- HfMoO₈Zr₂ [Pmm2]: r2SCAN (remark: doubtful: it includes the strain energy of another functional's geometry) formation energy per atom -3.33 eV atom⁻¹